Relaxed structures from a DFT study of Al on C's site next to Si on C's site in C (Fd-3m)

They can include metastable forms and reference structures, such as a clean host or a free molecule. Learned potentials proposed many of the starting structures, and made any amorphous part.

A periodic cell (AlC254Si, charge +1), relaxed in DD-r2SCAN (17.3% exact exchange):
256
Lattice="-7.0916 7.0916 7.0916 7.0916 -7.0916 7.0916 7.0916 7.0916 -7.0916" pbc="T T T"
C 6.204 6.201 -6.2
C 7.096 5.314 -5.316
C 5.319 7.091 -5.316
C 4.434 6.206 -4.432
C 7.088 3.545 -3.545
C 5.32 5.318 -3.549
C 3.551 7.098 -3.547
C 2.668 2.666 -2.66
C 4.434 4.429 -2.666
C 7.968 4.434 -2.656
C 2.67 6.216 -2.663
C 6.205 6.204 -2.664
C 4.435 7.98 -2.663
C 2.661 9.751 -2.659
C 9.697 2.676 -2.61
C 3.548 1.772 -1.773
C 7.082 1.772 -1.77
C 5.318 3.54 -1.78
C 1.79 3.563 -1.773
C 3.551 5.316 -1.784
C 7.087 5.317 -1.778
C 5.319 7.088 -1.782
C 3.546 8.864 -1.776
C 1.777 10.634 -1.768
C 10.558 1.774 -1.725
C 8.83 3.551 -1.747
C 2.664 0.887 -0.882
C 6.2 0.886 -0.886
C 9.709 0.886 -0.85
C 0.916 2.689 -0.857
C 4.432 2.657 -0.887
C 7.957 2.659 -0.871
C 2.667 4.436 -0.887
C 6.201 4.421 -0.897
C 0.888 6.215 -0.884
C 4.432 6.19 -0.907
C 2.657 7.974 -0.896
C 0.887 9.748 -0.886
C 0.004 -0.005 0.008
C 3.549 -0.005 0.004
C 7.086 0.004 0.001
C 10.62 0 0.017
C 1.785 1.775 0.013
C 5.315 1.771 0.001
C 8.84 1.773 0.021
C 3.547 3.543 -0.001
C 7.08 3.54 0.003
C -0.001 3.563 0.017
C 1.771 5.317 -0.002
C 5.318 5.297 -0.024
C 3.54 7.065 -0.034
C 1.77 8.86 -0.003
C 0.004 10.634 0.004
C 6.205 6.169 0.845
C 4.416 7.929 0.833
C 6.209 -0.877 0.884
C 9.747 -0.886 0.894
C 0.89 0.887 0.892
C 4.432 0.886 0.888
C 7.967 0.89 0.898
C 11.517 0.886 0.895
C -0.887 2.666 0.895
C 2.665 2.659 0.892
C 6.199 2.657 0.889
C 9.745 2.66 0.893
C 0.886 4.436 0.894
C 4.431 4.425 0.881
C 7.977 4.424 0.882
C -0.891 6.216 0.898
C 2.651 6.195 0.878
C 0.876 7.974 0.884
C 2.665 9.728 0.893
C -0.886 9.751 0.888
C 0.894 11.517 0.893
C 5.317 7.043 1.694
C 3.501 8.74 1.728
C 3.558 -1.786 1.786
C 10.639 -1.772 1.775
C 7.117 -1.739 1.767
C 1.777 -0.005 1.776
C 5.319 0.003 1.774
C 8.867 0.011 1.778
C 0 1.772 1.776
C 3.548 1.771 1.775
C 7.085 1.773 1.779
C 10.635 1.777 1.778
C -1.777 3.548 1.778
C 1.772 3.543 1.775
C 5.315 3.54 1.771
C 8.863 3.544 1.775
C -0.011 5.316 1.778
C 3.539 5.31 1.766
C 7.091 5.301 1.756
C -1.774 7.098 1.779
C 1.738 7.065 1.767
C -0.003 8.864 1.774
C -1.772 10.635 1.775
C 1.786 10.624 1.786
C 6.254 -2.606 2.643
C 2.605 7.929 2.643
C 2.665 -2.666 2.682
C 9.757 -2.654 2.659
C 0.887 -0.887 2.662
C 4.435 -0.883 2.662
C 7.993 -0.866 2.659
C -0.886 0.886 2.66
C 2.661 0.886 2.659
C 6.203 0.89 2.662
C 9.753 0.892 2.661
C -2.66 2.659 2.661
C 0.885 2.657 2.66
C 4.432 2.657 2.66
C 7.977 2.659 2.661
C -0.893 4.429 2.661
C 2.653 4.425 2.659
C 6.205 4.423 2.653
C -2.659 6.206 2.661
C 0.865 6.19 2.659
C 4.423 6.196 2.65
C -0.89 7.98 2.662
C 0.882 9.748 2.662
C -2.658 9.751 2.66
C -0.886 11.522 2.659
C 7.14 -3.467 3.545
C 5.322 -1.755 3.549
C 8.886 -1.749 3.545
C 0 -0.001 3.543
C 3.546 0.003 3.546
C 7.094 0.009 3.547
C -1.773 1.772 3.545
C 1.773 1.771 3.543
C 5.319 1.774 3.546
C 8.865 1.776 3.548
C -3.544 3.543 3.547
C -0.007 3.54 3.545
C 3.543 3.54 3.542
C 7.091 3.543 3.546
C -1.776 5.318 3.547
C 1.748 5.297 3.545
C 5.306 5.303 3.533
C 3.467 7.043 3.545
C -3.543 7.091 3.546
C -0.01 7.088 3.547
C -1.774 8.864 3.546
C 1.754 8.861 3.549
C -3.541 10.639 3.542
C 1.77 -1.77 3.551
C 3.501 -3.502 3.67
C 8.014 -2.618 4.433
C 2.657 -0.877 4.436
C 6.209 -0.873 4.436
C 0.887 0.886 4.427
C 4.435 0.89 4.431
C 7.978 0.891 4.432
C -0.889 2.656 4.429
C 2.662 2.657 4.426
C 6.205 2.659 4.433
C -2.66 4.431 4.433
C 0.875 4.421 4.428
C 4.425 4.423 4.432
C 7.982 4.427 4.431
C -4.427 6.201 4.431
C -0.892 6.204 4.432
C 2.617 6.169 4.433
C 6.195 6.164 4.422
C -2.659 7.977 4.433
C 0.873 7.974 4.436
C -0.89 9.748 4.431
C 6.242 -4.199 4.469
C 4.415 -2.606 4.482
C 4.198 7.941 4.469
C 7.099 -1.752 5.326
C 3.54 -1.739 5.345
C 1.774 0.004 5.313
C 5.319 0.009 5.322
C 8.865 0.005 5.315
C 0.003 1.772 5.309
C 3.551 1.773 5.312
C 7.092 1.775 5.319
C -1.773 3.545 5.316
C 1.775 3.54 5.308
C 5.319 3.543 5.319
C -3.543 5.314 5.323
C -0.006 5.317 5.315
C 3.528 5.301 5.319
C 7.096 5.311 5.323
C -5.311 7.087 5.323
C -1.776 7.091 5.319
C 1.751 7.084 5.326
C 7.145 -5.255 5.373
C 5.317 -3.467 5.367
C 5.255 7.037 5.373
C 6.195 -6.195 6.246
C 4.423 -4.423 6.214
C 2.651 -2.651 6.215
C 6.205 -2.618 6.241
C 0.888 -0.889 6.195
C 4.432 -0.866 6.22
C -0.883 0.883 6.192
C 2.67 0.89 6.194
C 6.205 0.891 6.206
C -2.657 2.656 6.201
C 0.901 2.659 6.184
C 4.434 2.659 6.204
C -4.426 4.426 6.213
C -0.883 4.434 6.195
C 2.655 4.424 6.205
C 6.204 4.427 6.21
C -6.205 6.204 6.206
C -2.657 6.204 6.206
C 0.876 6.203 6.207
C 4.402 6.175 6.235
C 5.306 -5.306 7.107
C 3.539 -3.539 7.1
C 1.771 -1.771 7.093
C 5.318 -1.749 7.113
C 0.007 -0.008 7.07
C 3.551 0.011 7.095
C 7.087 0.005 7.093
C -1.77 1.769 7.073
C 1.794 1.773 7.067
C 5.32 1.776 7.092
C -3.533 3.533 7.105
C 3.548 3.544 7.091
C 0.026 3.551 7.057
C -5.313 5.312 7.098
C -1.768 5.321 7.089
C 1.774 5.32 7.09
C 5.316 5.306 7.104
C 0.922 0.886 7.936
C -0.837 2.676 7.925
C 4.431 -2.654 7.985
C 2.667 -0.886 7.974
C 4.434 0.892 7.981
C 2.666 2.66 7.973
C -2.637 4.426 7.984
C 0.896 4.44 7.97
C 4.432 4.426 7.984
C -4.426 6.197 7.984
C 1.79 0 8.847
C 0.048 1.774 8.786
C -1.649 3.59 8.82
C 3.547 -1.772 8.867
C 3.551 1.777 8.862
C 1.781 3.553 8.858
C -0.85 0.849 9.517
C 0.916 -0.916 9.722
C 2.668 0.886 9.745
C 0.895 2.668 9.742
C 2.665 -2.666 9.751
Si -2.472 2.472 9.938
C 1.785 -1.786 10.635
C 0.054 -0.054 10.574
C 1.788 1.785 10.625
Al -1.191 1.191 11.22
C 0.927 0.896 11.514

A periodic cell (AlC254Si, net moment 1 μB), relaxed in DD-r2SCAN (17.3% exact exchange):
256
Lattice="-7.0916 7.0916 7.0916 7.0916 -7.0916 7.0916 7.0916 7.0916 -7.0916" pbc="T T T"
C 6.202 6.203 -6.201
C 7.09 5.319 -5.317
C 5.318 7.092 -5.316
C 6.203 4.432 -4.432
C 4.433 6.207 -4.432
C 7.087 3.546 -3.545
C 5.319 5.318 -3.548
C 3.552 7.099 -3.546
C 2.666 2.664 -2.659
C 4.433 4.429 -2.665
C 7.966 4.436 -2.656
C 2.671 6.217 -2.663
C 6.203 6.206 -2.663
C 4.434 7.98 -2.663
C 2.659 9.751 -2.66
C 9.702 2.671 -2.613
C 3.547 1.773 -1.773
C 7.082 1.772 -1.77
C 5.317 3.539 -1.78
C 1.79 3.559 -1.769
C 3.551 5.316 -1.783
C 7.086 5.317 -1.777
C 5.319 7.089 -1.781
C 3.545 8.864 -1.777
C 10.571 1.763 -1.72
C 8.832 3.548 -1.746
C 2.662 0.889 -0.884
C 6.2 0.888 -0.886
C 4.432 2.658 -0.887
C 7.957 2.659 -0.87
C 2.667 4.435 -0.886
C 6.2 4.42 -0.897
C 0.888 6.214 -0.884
C 4.432 6.189 -0.906
C 2.655 7.975 -0.898
C 9.707 0.889 -0.845
C 0.922 2.674 -0.85
C -0.001 0 0.002
C 3.546 0.001 0
C 7.086 0.005 0.002
C 10.624 -0.003 0.018
C 1.789 1.777 0.018
C 5.315 1.772 0.001
C 8.839 1.772 0.025
C 3.548 3.543 0.001
C 7.081 3.54 0.004
C 0.003 3.559 0.018
C 1.771 5.317 0
C 5.319 5.294 -0.025
C 3.543 7.065 -0.031
C 1.754 8.863 -0.018
C 6.203 6.164 0.844
C 4.42 7.932 0.839
C 2.66 -0.887 0.888
C 6.208 -0.875 0.883
C 9.748 -0.887 0.895
C 0.888 0.889 0.89
C 4.431 0.888 0.887
C 7.966 0.891 0.9
C 11.519 0.886 0.894
C -0.887 2.664 0.894
C 2.667 2.658 0.896
C 6.199 2.658 0.89
C 9.745 2.659 0.894
C 0.886 4.435 0.895
C 4.432 4.425 0.882
C 7.978 4.424 0.884
C -0.891 6.217 0.9
C 2.653 6.195 0.881
C 0.874 7.975 0.883
C 2.636 9.732 0.864
C -0.888 9.751 0.887
C 0.886 11.523 0.888
C 5.328 7.039 1.707
C 3.455 8.745 1.683
C 3.55 -1.771 1.778
C 10.639 -1.773 1.776
C 7.117 -1.741 1.772
C 1.772 0.001 1.775
C 5.318 0.004 1.773
C 8.867 0.01 1.779
C -0.001 1.773 1.775
C 3.549 1.773 1.777
C 7.084 1.774 1.78
C 10.636 1.776 1.778
C -1.776 3.547 1.778
C 1.773 3.543 1.776
C 5.315 3.541 1.772
C 8.865 3.543 1.776
C -0.011 5.316 1.779
C 3.54 5.31 1.769
C 7.095 5.301 1.76
C -1.774 7.099 1.78
C 1.74 7.065 1.772
C -0.005 8.864 1.773
C -1.774 10.634 1.777
C 1.77 10.633 1.778
C 6.25 -2.611 2.648
C 2.611 7.932 2.648
C 9.758 -2.654 2.66
C 2.636 -2.636 2.679
C 0.877 -0.877 2.661
C 4.433 -0.88 2.661
C 7.994 -0.866 2.66
C -0.889 0.888 2.66
C 2.659 0.888 2.659
C 6.202 0.89 2.662
C 9.754 0.893 2.661
C -2.659 2.659 2.661
C 0.885 2.658 2.66
C 4.432 2.658 2.661
C 7.976 2.659 2.662
C -0.893 4.429 2.661
C 2.654 4.425 2.66
C 6.205 4.425 2.655
C -2.66 6.207 2.662
C 0.866 6.189 2.66
C 4.425 6.194 2.653
C -0.891 7.98 2.662
C 0.879 9.75 2.661
C -2.658 9.75 2.661
C 1.754 -1.754 3.547
C 5.321 -1.757 3.549
C 8.888 -1.748 3.547
C -0.005 0.004 3.543
C 3.545 0.004 3.546
C 7.094 0.009 3.547
C -1.774 1.773 3.545
C 1.773 1.772 3.543
C 5.318 1.774 3.546
C 8.864 1.776 3.547
C -3.543 3.542 3.546
C -0.008 3.539 3.546
C 3.544 3.541 3.543
C 7.09 3.544 3.546
C -1.776 5.318 3.547
C 1.747 5.294 3.547
C 5.31 5.308 3.538
C -3.544 7.092 3.546
C -0.009 7.089 3.547
C -1.775 8.865 3.546
C 1.756 8.861 3.549
C -3.542 10.638 3.543
C 7.143 -3.48 3.557
C 3.479 7.039 3.557
C 3.455 -3.456 3.666
C 8.019 -2.616 4.431
C 2.655 -0.875 4.436
C 6.208 -0.874 4.436
C 0.885 0.888 4.428
C 4.434 0.89 4.431
C 7.977 0.891 4.431
C -0.889 2.657 4.429
C 2.662 2.658 4.427
C 6.203 2.659 4.431
C -2.66 4.432 4.432
C 0.874 4.42 4.429
C 4.427 4.425 4.433
C 7.98 4.429 4.43
C -4.43 6.203 4.43
C -0.892 6.206 4.431
C 2.616 6.164 4.431
C 6.195 6.183 4.423
C -2.66 7.98 4.431
C 0.874 7.974 4.436
C -0.891 9.748 4.431
C 4.42 -2.611 4.478
C 6.329 -4.211 4.558
C 4.211 7.853 4.558
C 7.099 -1.753 5.327
C 3.543 -1.741 5.346
C 1.774 0.005 5.314
C 5.319 0.009 5.322
C 8.865 0.005 5.314
C 0.002 1.772 5.311
C 3.552 1.774 5.312
C 7.087 1.776 5.315
C -1.773 3.546 5.315
C 1.775 3.54 5.309
C 5.318 3.544 5.318
C 8.863 3.545 5.318
C -3.545 5.319 5.318
C -0.005 5.317 5.314
C 3.532 5.301 5.323
C 7.091 5.317 5.319
C -5.317 7.092 5.319
C -1.776 7.096 5.315
C 1.753 7.084 5.327
C 7.14 -5.263 5.368
C 5.328 -3.48 5.371
C 5.262 7.042 5.368
C 6.195 -6.196 6.227
C 4.425 -4.426 6.217
C 2.653 -2.653 6.216
C 6.203 -2.616 6.247
C 0.888 -0.889 6.196
C 4.432 -0.866 6.222
C -0.883 0.883 6.194
C 2.671 0.891 6.194
C 6.203 0.891 6.205
C -2.659 2.658 6.199
C 0.902 2.659 6.185
C 4.433 2.659 6.204
C 7.969 2.658 6.197
C -4.432 4.431 6.206
C -0.884 4.436 6.194
C 2.656 4.424 6.206
C 6.202 4.429 6.208
C -2.658 6.214 6.197
C 0.877 6.203 6.208
C 4.417 6.169 6.242
C 5.31 -5.311 7.103
C 3.54 -3.541 7.101
C 1.771 -1.772 7.094
C 5.319 -1.748 7.116
C 0.007 -0.008 7.073
C 3.551 0.01 7.095
C 7.086 0.005 7.094
C -1.77 1.77 7.076
C 1.797 1.772 7.067
C 5.319 1.776 7.092
C -3.542 3.541 7.09
C 0.026 3.548 7.06
C 3.548 3.543 7.093
C 7.09 3.545 7.091
C -5.318 5.318 7.093
C -1.772 5.337 7.073
C 1.774 5.32 7.091
C 5.314 5.302 7.109
C 0.927 0.889 7.935
C -0.841 2.671 7.93
C 4.432 -2.654 7.986
C 2.667 -0.887 7.976
C 4.433 0.893 7.982
C 2.666 2.659 7.973
C 0.896 4.438 7.972
C 4.433 4.424 7.987
C -2.641 4.455 7.955
C 0.052 1.763 8.799
C -1.654 3.636 8.775
C 3.548 -1.773 8.867
C 1.79 -0.003 8.852
C 3.55 1.776 8.864
C 1.781 3.551 8.86
C -0.762 0.762 9.53
C 0.922 -0.923 9.736
C 2.666 0.886 9.747
C 0.897 2.666 9.745
C 2.667 -2.668 9.752
Si -2.617 2.617 9.794
C 1.789 -1.79 10.634
C 0.049 -0.049 10.582
C 1.783 1.781 10.63
Al -1.38 1.379 11.032
C 0.908 0.896 11.515
C 0.884 -0.884 13.295

A periodic cell (AlC254Si, charge -1), relaxed in DD-r2SCAN (17.3% exact exchange):
256
Lattice="-7.0916 7.0916 7.0916 7.0916 -7.0916 7.0916 7.0916 7.0916 -7.0916" pbc="T T T"
C 6.202 6.201 -6.199
C 7.086 5.322 -5.317
C 5.317 7.092 -5.316
C 6.202 4.432 -4.431
C 4.433 6.206 -4.431
C 7.086 3.547 -3.545
C 5.317 5.318 -3.547
C 3.551 7.097 -3.546
C 2.665 2.661 -2.658
C 4.433 4.428 -2.664
C 7.964 4.438 -2.656
C 2.67 6.214 -2.663
C 6.201 6.207 -2.662
C 4.433 7.98 -2.662
C 9.71 2.672 -2.624
C 3.548 1.774 -1.773
C 7.085 1.773 -1.771
C 5.318 3.54 -1.778
C 1.79 3.553 -1.766
C 3.55 5.315 -1.781
C 7.085 5.318 -1.775
C 5.318 7.09 -1.779
C 3.544 8.864 -1.778
C 10.592 1.754 -1.728
C 8.836 3.545 -1.749
C 2.665 0.889 -0.883
C 6.202 0.89 -0.888
C 4.433 2.658 -0.887
C 7.96 2.659 -0.871
C 2.667 4.433 -0.885
C 6.201 4.421 -0.895
C 0.887 6.211 -0.885
C 4.432 6.19 -0.904
C 2.653 7.975 -0.9
C 9.715 0.889 -0.849
C 0.93 2.661 -0.842
C 0 -0.001 0.005
C 3.547 0.005 -0.004
C 7.089 0.006 0.001
C 10.629 -0.007 0.018
C 1.796 1.777 0.024
C 5.317 1.773 0
C 8.843 1.771 0.022
C 3.55 3.544 0.003
C 7.083 3.541 0.004
C 0.007 3.553 0.018
C 1.773 5.316 0
C 5.32 5.297 -0.021
C 3.546 7.067 -0.028
C 1.737 8.866 -0.035
C 4.419 7.943 0.846
C 2.609 9.733 0.836
C 2.657 -0.88 0.884
C 6.208 -0.873 0.88
C 9.749 -0.888 0.895
C 0.89 0.889 0.892
C 4.433 0.889 0.887
C 7.969 0.89 0.898
C 11.521 0.885 0.893
C -0.886 2.661 0.893
C 2.671 2.658 0.899
C 6.2 2.658 0.89
C 9.748 2.658 0.892
C 0.887 4.433 0.895
C 4.433 4.426 0.884
C 7.979 4.424 0.885
C -0.891 6.214 0.898
C 2.655 6.196 0.883
C 6.202 6.168 0.851
C 0.872 7.975 0.88
C 0.879 11.526 0.884
C 3.416 8.76 1.643
C 5.337 7.046 1.728
C 3.542 -1.757 1.77
C 10.639 -1.776 1.778
C 7.115 -1.745 1.774
C 1.769 0.005 1.775
C 5.319 0.005 1.772
C 8.868 0.008 1.778
C -0.001 1.774 1.776
C 3.551 1.774 1.779
C 7.085 1.773 1.779
C 10.638 1.774 1.776
C -1.774 3.545 1.776
C 1.775 3.544 1.778
C 5.317 3.542 1.774
C 8.867 3.541 1.775
C -0.009 5.315 1.778
C 3.544 5.312 1.772
C 7.098 5.301 1.765
C -1.774 7.097 1.779
C 1.744 7.067 1.774
C -0.006 8.864 1.772
C -1.775 10.631 1.779
C 1.756 10.641 1.77
C 6.24 -2.619 2.647
C 2.618 7.943 2.647
C 9.756 -2.657 2.661
C 2.609 -2.609 2.677
C 0.867 -0.868 2.662
C 4.431 -0.878 2.659
C 7.993 -0.869 2.659
C -0.891 0.891 2.661
C 2.659 0.889 2.66
C 6.203 0.889 2.661
C 9.754 0.891 2.66
C -2.658 2.657 2.661
C 0.885 2.658 2.661
C 4.434 2.658 2.661
C 7.977 2.658 2.66
C -0.892 4.428 2.66
C 2.656 4.426 2.661
C 6.206 4.425 2.657
C -2.659 6.206 2.66
C 0.868 6.19 2.659
C 4.431 6.195 2.658
C -0.89 7.98 2.661
C -2.659 9.749 2.661
C 0.877 9.752 2.659
C 5.319 -1.761 3.546
C 8.886 -1.752 3.548
C 1.737 -1.738 3.544
C -0.01 0.01 3.544
C 3.544 0.005 3.546
C 7.093 0.006 3.546
C -1.774 1.774 3.545
C 1.773 1.773 3.545
C 5.317 1.774 3.545
C 8.864 1.774 3.545
C -3.541 3.54 3.544
C -0.006 3.54 3.546
C 3.546 3.542 3.545
C 7.091 3.543 3.545
C -1.775 5.318 3.545
C 1.751 5.297 3.548
C 5.317 5.31 3.544
C -3.544 7.092 3.545
C -0.006 7.09 3.546
C -1.775 8.865 3.545
C 1.76 8.864 3.546
C -3.543 10.636 3.545
C 7.136 -3.501 3.564
C 3.5 7.046 3.564
C 3.416 -3.416 3.65
C 8.014 -2.624 4.429
C 2.653 -0.873 4.436
C 6.207 -0.878 4.434
C 0.884 0.89 4.43
C 4.433 0.889 4.43
C 7.976 0.889 4.429
C -0.889 2.657 4.429
C 2.662 2.658 4.428
C 6.2 2.658 4.428
C 9.751 2.658 4.43
C -2.659 4.432 4.43
C 0.877 4.421 4.428
C 4.429 4.425 4.434
C 7.981 4.426 4.43
C -4.427 6.201 4.43
C -0.89 6.207 4.429
C 2.623 6.168 4.429
C 6.204 6.185 4.432
C -2.658 7.982 4.428
C 0.878 7.976 4.434
C -0.89 9.749 4.43
C 4.419 -2.619 4.467
C 6.371 -4.257 4.599
C 4.257 7.811 4.599
C 7.097 -1.759 5.325
C 3.546 -1.745 5.343
C 1.773 0.006 5.316
C 5.318 0.006 5.321
C 8.865 0.002 5.313
C 0.001 1.773 5.313
C 3.551 1.773 5.313
C 7.081 1.775 5.309
C -1.773 3.547 5.313
C 1.776 3.541 5.311
C 5.317 3.543 5.318
C 8.86 3.544 5.313
C -3.544 5.322 5.313
C -0.003 5.318 5.313
C 3.538 5.301 5.326
C 7.092 5.313 5.319
C -5.314 7.091 5.319
C -1.775 7.101 5.309
C 1.758 7.086 5.325
C 7.147 -5.281 5.375
C 5.337 -3.501 5.364
C 5.28 7.035 5.375
C 6.204 -6.205 6.225
C 4.431 -4.431 6.215
C 2.655 -2.656 6.214
C 6.202 -2.624 6.242
C 0.887 -0.888 6.199
C 4.432 -0.869 6.22
C -0.885 0.884 6.197
C 2.67 0.89 6.196
C 6.201 0.889 6.203
C -2.661 2.66 6.197
C 0.901 2.659 6.188
C 4.433 2.658 6.205
C 7.959 2.656 6.187
C -4.435 4.434 6.198
C -0.884 4.438 6.192
C 2.658 4.424 6.206
C 6.202 4.426 6.209
C -2.657 6.224 6.187
C 0.88 6.204 6.207
C 4.43 6.161 6.25
C 5.317 -5.317 7.101
C 3.544 -3.545 7.098
C 1.773 -1.773 7.094
C 5.32 -1.752 7.114
C 0.005 -0.006 7.078
C 3.55 0.008 7.095
C 7.085 0.002 7.092
C -1.773 1.772 7.08
C 1.794 1.771 7.071
C 5.317 1.774 7.092
C -3.55 3.549 7.075
C 0.023 3.545 7.064
C 3.547 3.541 7.095
C 7.086 3.544 7.088
C -5.321 5.32 7.09
C 1.775 5.318 7.092
C 5.314 5.295 7.115
C -1.776 5.354 7.056
C 0.923 0.889 7.943
C -0.852 2.672 7.938
C -2.642 4.482 7.928
C 4.433 -2.657 7.984
C 2.667 -0.888 7.977
C 4.433 0.891 7.982
C 2.665 2.658 7.975
C 6.202 2.658 7.979
C 0.895 4.436 7.974
C 4.433 4.419 7.991
C -1.669 3.675 8.735
C 0.045 1.754 8.819
C 3.55 -1.776 8.866
C 1.79 -0.007 8.857
C 3.549 1.774 8.865
C 1.779 3.547 8.863
C -0.721 0.72 9.576
C 0.93 -0.931 9.75
C 2.665 0.885 9.749
Si -2.713 2.713 9.698
C 2.671 -2.672 9.752
C 0.896 2.66 9.75
C 1.796 -1.797 10.633
C 0.056 -0.057 10.599
C 1.781 1.774 10.636
Al -1.551 1.55 10.86
C 0.905 0.887 11.523
C 0.885 -0.886 13.296
